RbKTe2 in #189 / r²SCAN / volume per atom 45.8 Å³/atom
Co2F5 in #5 / r2SCAN+U / formation enthalpy -2.18 eV/atom